Calculated properties

Task: estimate the HSE06 result for a lithium interstitial defect paired with hafnium-site lutetium in baddeleyite-type hafnium dioxide (charge +1, spin 1/2, about C1 symmetry, nucleus: Lu with 7 O at 2.18 to 2.31 Å and 1 Li at 2.60 Å, part of the defect, 2.31 Å from the atom with the most spin) (remark: the isotropic part lacks core polarization).
Answer: ¹⁷⁵Lu isotropic hyperfine coupling constant A_iso -28.3 MHz and anisotropic ¹⁷⁵Lu hyperfine constant b (A∥ = a + 2b) 0.48 MHz